DFT results

| formula | space group | theory | calculated Eg [eV] |
|---|---|---|---|
| tetragonal CdSnZn2Te4 | I-4 | HSE06 | 0.89 |
| tetragonal Cu2HgSiS4 | I-42m | HISS | 2.25 |